Calculated properties

We ran r²SCAN on tetragonal Li₂CuVS₄ (I4̄2m) and found that its total magnetic moment per atom is 0.00 μB/atom.
We ran r²SCAN on monoclinic CdAu₂SnS₄ (C2/m) and found that its total magnetic moment per atom is 0.00 μB/atom.
When Cs2PbCdBr3Cl3 (R3) is calculated with r2SCAN+rVV10, the total magnetic moment per atom is 0.00 μB/atom.
When orthorhombic Sr₂LaCu₃O₆ (Cmcm) is calculated with r²SCAN (remark: the magnetic order is undecided), the total magnetic moment per atom is 0.17 μB/atom.